## Pca21-phase Hf0.5Zr0.5O2 doped with 3.12% Al and 3.12% Gd (cation-site basis) and containing 1.56% compensating O vacancies (O-site basis), stress-free, one quasi-random Hf15Zr15AlGdO63 cell
DFT (LDA) results
remark: not checked against measurements
lattice constant a: 5.200 Å
lattice constant b: 5.008 Å
lattice constant c: 5.034 Å

## ordered Hf0.5Zr0.5O2 (Pc, no. 7), silver dopant on a hafnium site, net spin 1 μB at charge 0 and 0 μB at charge -1
DFT-r2SCAN results
remark: such energies were too low in their lab check
vertical emission energy if radiative (electron capture at charge 0): 3.04 eV

## 2H-MoS2 (P63/mmc) with Ge on 2.08% of the S sites (7.7×10²⁰ cm⁻³), bulk layered crystal, periodic array of neutral dopants, at the undoped r2SCAN+rVV10 lattice, no spin-orbit coupling
r2SCAN on r2SCAN+rVV10 geometries results
remark: not checked against measurements; the valence band edge is ill-defined
calculated mean energy of the impurity band in the gap (above the valence band edge): 0.10 eV
calculated bottom of the impurity band in the gap (above the valence band edge): 0.01 eV
calculated top of the impurity band in the gap (above the valence band edge): 0.29 eV
filling of the impurity band in the gap: 0.0 %
share on Ge of the impurity band in the gap: 24 %
share on Ge's neighbors of the impurity band in the gap: 22 %

## amorphous 1:3:6 indium-gallium-zinc oxide, Zn atom (bonded to 4 O; to 5 O without the defect; 2.27 Å from the defect) at an O vacancy (charge +2; the missing O was bonded to 1 In, 1 Ga and 2 Zn; nearest metals Ga at 2.2 Å, Zn at 2.2 Å, Zn at 2.3 Å, In at 2.5 Å and Zn at 2.9 Å)
LAK on r2SCAN geometries results
remark: such values missed their lab check; a learned potential made the glass
quadrupole coupling C_Q of ⁶⁷Zn: 34.5 MHz

## monoclinic hafnia (P2_1/c, no. 14), strontium dopant on a hafnium site, charge -1, spin 1/2, about C1 symmetry, nucleus: Hf with 7 O at 1.97 to 2.30 Å, 2.09 Å from the atom with the most spin
PBEsol on HSE06 geometries results
remark: this charge is never the stable one
net spin on the atom (in its Voronoi cell): -0.008 electrons

## (101)-oriented alpha-cristobalite SiO2 with 4.9 Q3 Si-OH surface sites per nm², band of the rock of CH3 bonded to O (4 modes per cell) at the reacting site after the step O-Hf(OMe)3* + H2O → O-Hf(OH)(OMe)2* + MeOH (earlier: Hf(OMe)4 monomer binds at O-H and loses OMe as MeOH), 1.6 nm² cell
DFT-PBEsol results
remark: such values missed their lab check in r2SCAN+rVV10; the product may have lower forms
harmonic wavenumber (intensity-weighted mean): 1135 cm-1

## Si on Ga's site with added H near the interface of pseudomorphic Al0.25Ga0.75N on GaN(0001), 4.2 Å into the Al0.25Ga0.75N from interface 1, the Ga face, (0001), of GaN against Al0.25Ga0.75N
DFT-r2SCAN results
remark: one site in one model; a metastable level in HSE06; the passivant doesn't stay bonded at the defect; the same calculation in HSE06 missed its lab check
transition level above valence band of GaN (+1/0): 0.84 eV

## a shorted capacitor of polar (Pca21) ZrO2 (001) between W(110) electrodes, 8 cation planes thick, bcc W strained to fit the film, abrupt single-domain model, polarization counted from cubic fluorite, with 1/2 H added for each outermost cation at its top interface, polarized away from the top interface
PBEsol on r2SCAN+rVV10 geometries results
remark: not checked against measurements
out-of-plane electric field in the film (negative if it opposes the polarization): 1.9 MV/cm

## the reaction AlH3(N(CH3)3)* → AlH2(N(CH3)3)* + H* on Rh(111) precovered with 2.5 Me-amd per nm², 1.57 nm² cell, Me-amd: N,N'-dimethylacetamidinate
rev-vdW-DF2 results
remark: this method missed its lab check on clean surfaces' barriers; the clean surface's cell may differ in width
energy of the transition state less that on the clean surface, both relative to the gas: 0.89 eV

## amorphous indium zinc oxide with an atomic In:Zn ratio of 2:1, O atom (bonded to 3 In and 1 Zn; 3.00 Å from the defect) at interstitial H (charge -1; as H on metal; nearest metals In at 1.8 Å, In at 1.8 Å, In at 3.2 Å, In at 3.5 Å and In at 3.6 Å)
HSE06 on r2SCAN geometries results
remark: such values missed their lab check; a learned potential made the glass; usually not the lowest form at this charge; includes a lasting rearrangement of the glass
quadrupole coupling C_Q of ¹⁷O: 3.79 MHz

## 2H-aluminum nitride, vanadium dopant on an aluminum site, charge -1, spin 3/2, about C1 symmetry, nucleus: Al with 4 N at 1.84 to 1.91 Å, 3.14 Å from the atom with the most spin
DD-PBE0 on HSE06 geometries results
remark: the isotropic part lacks core polarization
isotropic ²⁷Al hyperfine coupling a: 5.46 MHz
axial ²⁷Al hyperfine coupling b (A∥ = a + 2b): 0.48 MHz

## extra iridium atom in compacted amorphous SiO2, charge -1, Fermi level at mid-gap, mean over cells' lowest sites
DFT-r2SCAN results
remark: not checked against measurements; the glass is a bond-switching model
solution energy (against bulk Ir): 5.52 eV
solution energy (against a free Ir atom): -1.59 eV

## Cu incorporated on an interfacial Al lattice site in a commensurate Al3Sc(111)/Ti(0001) heterostructure, most stable site, one solute atom per 0.87 nm², matched at 1:4 surface cells, rotated by 0°, Ti strained by -1.6% and -1.6%
DFT-r2SCAN results
remark: an idealized interface, with no sites tried inside the Ti
shortest Cu-Al distance from the solute: 2.78 Å
shortest Cu-Sc distance from the solute: 2.83 Å
Voronoi volume of the Cu solute: 16.5 Å³

## substitutional Sb on the Si site near the Si(001) surface covered with Si4O5N2, 1.2 Å into the amorphous Si4O5N2 from interface 2, at a site bonded to 1 N + 3 O, Fermi level at the VBM of Si, against rhombohedral Sb and Si
DFT-HSE06 results
remark: one site in one model; not checked against measurements
formation energy (charge -1): 6.06 eV

## Fe(C6H4NS)(C5H5) in the solid state, molecular crystal, space group Pnma, 4 formula units per primitive cell
r2SCAN-D4//rev-vdW-DF2 results
remark: the same calculation in rev-vdW-DF2 missed its lab check on differences between like compounds; melting and decomposition are ignored; this method overstates metal-organics' vapor pressures, on average over tenfold
log10 of the vapor pressure in Pa (25 °C): -0.5
log10 of the vapor pressure in Pa (75 °C): 1.8
log10 of the vapor pressure in Pa (125 °C): 3.6
log10 of the vapor pressure in Pa (175 °C): 4.9
sublimation temperature at a vapor pressure of 1 Torr: 356 K

## protonolysis reaction Nb(OH)3F2(g) + H2O(g) → Nb(OH)4F(g) + HF(g)
collision-limit rate theory on CCSD(T)//ωB97X-D3(BJ) results
remark: the same calculation in ωB97M-V missed its lab check on rates; no saddle was found, and the real rate may be far lower
log10 of an upper bound on the rate constant in cm³ molecule⁻¹ s⁻¹ (100 °C, high-pressure limit): -14.7
log10 of an upper bound on the rate constant in cm³ molecule⁻¹ s⁻¹ (200 °C, high-pressure limit): -13.6
log10 of an upper bound on the rate constant in cm³ molecule⁻¹ s⁻¹ (300 °C, high-pressure limit): -12.9
log10 of an upper bound on the rate constant in cm³ molecule⁻¹ s⁻¹ (400 °C, high-pressure limit): -12.4

## Ni(dmap)2 adsorbed on Ni/Si-terminated NiSi(111) precovered with 5.2 Cl per nm², 1.54 nm² cell, dmap: 1-dimethylamino-2-propoxide
rev-vdW-DF2 results
remark: this method missed its lab check on clean surfaces; the layer rearranges into a higher form than its reference, and a lower one may exist; an adsorbed state may be short-lived; the search may have missed a lower arrangement of the layer
change in adsorption energy from the clean surface (positive if weaker): 2.00 eV

## product complex of the gas-phase abstraction Pt(CH3)2(cod) + F → Pt(cyclo[CH2CH2CHCHCH2CHCHCH])(CH3)2 + HF, doublet; cod: 1,5-cyclooctadiene
ωB97X-D3(BJ) results
C-H distance (bond that the reaction breaks): 2.94 Å
C-H Mayer bond order (bond that the reaction breaks): 0.00
F-H distance (bond that the reaction forms): 0.95 Å
F-H Mayer bond order (bond that the reaction forms): 0.85

## a single Hf adatom at an A step (with a square microfacet) of Ag(111)
transition-state theory on RPBE with r2SCAN+rVV10's prefactor results
remark: the same calculation in r2SCAN+rVV10 missed its lab check on barriers; the adatom is metastable, as it's lower once it enters or rearranges the surface; the prefactor is assumed, and may be tenfold off; only a scale, as the barrier is under 3 kT
rate per path of descending the step by exchange (400 °C): 1.2e+11 s⁻¹

## gaseous Nb(SiMe3)F4, name: tetrafluoro(trimethylsilyl)niobium
binary-encounter-Bethe (BEB) theory on Hartree-Fock orbitals with an ωB97M-V threshold results
remark: not checked against measurements
peak total electron-impact ionization cross section: 18.1 Å²
electron energy at the peak of the ionization cross section: 90 eV

## zirconium monocarbide (Fm-3m, no. 225), vacancy-mediated migration of silicon, on Zr's site, paired with a vacancy of Zr
PBEsol on r2SCAN geometries results
remark: not checked against measurements
solute-vacancy binding energy (positive if they attract): 2.72 eV

## hafnon (hafnium orthosilicate), zirconium dopant on a silicon site
DFT-r2SCAN results
remark: this charge state isn't settled
Bader charge of the Zr atom (defect charge +3): 2.58 e
Bader charge of the Zr atom (defect charge 0): 2.54 e
Bader charge of the Zr atom (defect charge -2): 2.29 e
Bader charge of the Zr atom (defect charge -4): 1.71 e

## zinc-blende GeSi (F-43m), Pd on Si's site
DFT-HSE06 results
distance from the Pd atom to its nearest neighbour, Ge (charge +1): 2.45 Å
displacement of the Pd atom from the lattice site (charge +1): 0.01 Å

## single Zn atom adsorbed on clean RuAl(110)
r2SCAN+rVV10 results
remark: this method missed its lab check on barriers; the program warned about an electronic state; the slab's magnetism may be an artefact
hopping diffusion barrier in the easiest direction: 0.407 eV
hopping diffusion barrier in the second easiest direction: 0.599 eV

## gaseous Ir(OMe)3, name: trimethoxoiridium
G0W0@ωB97X-D3(BJ)//ωB97X-D3(BJ) results
remark: not checked against measurements
binding energy of occupied level 1 (counted from the highest, with levels of like energy grouped): 8.1 eV
binding energy of occupied level 2 (counted from the highest, with levels of like energy grouped): 8.3 eV
binding energy of occupied level 3 (counted from the highest, with levels of like energy grouped): 10.7 eV
binding energy of occupied level 4 (counted from the highest, with levels of like energy grouped): 11.3 eV
binding energy of occupied level 5 (counted from the highest, with levels of like energy grouped): 11.9 eV
binding energy of occupied level 6 (counted from the highest, with levels of like energy grouped): 12.7 eV

## one H atom on free-standing monolayer 1H-WSe2 with two Se vacancies, one in each face and as close as they can be
HSE06-D3(BJ) on r2SCAN+rVV10 geometries results
remark: barely checked against measurements
binding energy (at its deepest site, against the free atom, positive if bound): 2.60 eV
energy relative to ½ H2 (at its deepest site): -0.34 eV

## HfO2:Y (monoclinic P21/c, Y = 12.5% of cations, compensating V_O = 3.12% of O sites, adjacent cation planes ⊥ polar-phase b filled sequentially with Y), stress-free, Hf28Y4O62 cell
DFT-HSE06 results
remark: not checked against measurements
shortest edge of the pseudocubic cell: 5.178 Å
middle edge of the pseudocubic cell: 5.201 Å
longest edge of the pseudocubic cell: 5.313 Å

## cadmium telluride (F-43m, no. 216), in uniaxial strain normal to (110), lateral lattice held
DFT-r2SCAN results
remark: past the first instability in r2SCAN
volume change (at 18% tensile strain): 18.0 %
volume change (at 21% tensile strain): 21.0 %
volume change (at 24% tensile strain): 24.0 %
volume change (at 27% tensile strain): 27.0 %

## interstitial hydrogen in amorphous indium tantalum oxide (In:Ta = 5:1), charge +1, as a hydroxyl whose O is bonded to In at 2.17 Å, In at 2.18 Å, In at 2.26 Å, with the next O 1.72 Å from H
DFT-r2SCAN results
remark: a learned potential made the glass; this method's wavenumbers just missed their lab check
harmonic O-H stretch wavenumber: 3426 cm-1
O-H bond length: 0.979 Å
Bader charge of H: 0.61 e

## WC (P-6m2), interstitial Br, another low site, Br takes a site of C and pushes that atom out, Br next to 6 W and 9 C, host C displaced off the lattice sites, 0.07 Å from the nearest ideal C site
DFT-r2SCAN results
remark: not checked against measurements; the small cell strains the interstitial, raising its energy
relative energy (above r2SCAN's most stable site, which has Br next to 6 W and 9 C, host C displaced off the lattice sites; without zero-point energy): 0.13 eV

## pristine wurtzite ZnO(10-10), C atom (in CH3; bonded to 3 H, and to Zn of the surface; one of 2 alike) of the adsorbed product of the step AlMe2* → AlMe* + Me* (earlier: AlMe3 monomer dissociates at its bond to Me), coverage 0.75 per nm²
HSE06 ΔSCF on r2SCAN+rVV10 geometries results
remark: not checked against measurements; the product may have lower forms
core-level C 1s binding-energy shift (relative to C bonded to 3 H and Al in gaseous AlMe3): -1.87 eV

## post-reaction complex of the ligand exchange PtF6 + SiH2Cl2 → PtClF5 + SiH2ClF in the gas phase, triplet
PBE0-D3(BJ)//ωB97X-D3(BJ) results
remark: not checked against measurements; strong spin-orbit coupling is left out
enthalpy at 298 K relative to the separated reactants: -165.9 kJ/mol